* YGa2 (space group C2/m): vdW-DF-C09 density of states within about 0.4 eV of the Fermi level 0.470 states/eV per atom
* CoNiCuSn (space group Amm2), 1 + 1 superlattice: vdW-DF-cx density of states within about 0.4 eV of the Fermi level 0.926 states/eV per atom, largest spin moment on one atom 0.009 μB